First-principles data

At the GGA-PBEsol level, HfZrO4 [I-4m2, No. 119] (+4.5% shear strain between [110] and [001]) shows a low-frequency dielectric constant of 15. As measured, Hf0.5Zr0.5O2 (alloy, mixed orthorhombic/tetragonal) has a static permittivity of 61 (298 K, 10 nm ALD film, oxygen-deficient (0.1 s ozone dose), 1 kHz, zero bias, small-signal capacitance). At the GGA-PBEsol level, SnSi2O6 [C2, No. 5] (-2.25% biaxial strain in the (001) plane) shows an elastic strain energy of 3.298 meV/atom and a half-trace of the in-plane stress tensor (compression negative) of -1.412 GPa. According to GGA-PBEsol, CuAu3 [Pm-3m] has a bulk elastic modulus of 171 GPa. According to SevenNet-0 (machine-learned potential), C40 CrSi2 (-0.75% biaxial strain in the (0001) plane) has a lowest optical-branch frequency at the BZ center (negative for an imaginary mode) of 119.8 cm-1.